formula	symmetry	theory	formation energy per atom [eV atom⁻¹]
lithium tantalum oxide (Li3TaO4)	P2/c	HSE06	-2.58